{"compound": "orthorhombic BeZn3TeS3", "space_group": "Imm2", "system": "Cm order with 42% unlike pairs", "method": "r2SCAN0", "remark": "doubtful: it includes the strain energy of another functional's geometry", "energy relative to the R3m order [meV/atom]": 10.24}
{"compound": "rhombohedral Pb7Se3Te4", "space_group": "R-3m", "system": "R-3m order with 14% unlike pairs", "method": "MS2", "remark": "doubtful: it includes the strain energy of another functional's geometry", "energy relative to the R3m order [meV/atom]": 0.213}
{"compound": "Ag3NbSeTe3", "space_group": "R3m", "system": "Cm order with 50% unlike pairs", "method": "GGA-PBEsol", "energy relative to the R3m order [meV/atom]": 0.002}
{"compound": "monoclinic SrLaAsSe", "space_group": "C2", "method": "vdW-DF", "remark": "doubtful: it includes the strain energy of another functional's geometry", "energy relative to the R3m order [meV/atom]": 11.25}